Task: estimate the r2SCAN result for an O atom (bonded to 3 In and 1 Zn; 3.99 Å from the defect) at interstitial H (charge -1; as a hydroxyl; nearest metals In at 2.6 Å, Zn at 2.7 Å, In at 2.7 Å, Ga at 3.0 Å and Ga at 3.1 Å) in a-InGaZnO₄ at a low density of 4.75 g/cm³ (remark: not checked against measurements; a learned potential made the glass; metals trap two of the electrons, and in HSE06 such forms are almost never as stable as charge +1; without the cell's charged background, about 0.2 eV higher per unit of positive charge; with the core hole its sign may differ).
Answer: initial-state O 1s binding-energy shift (relative to its element's mean in the defect-free film) 0.30 eV and initial-state O 1s binding-energy shift (relative to the same atom without the defect) 0.01 eV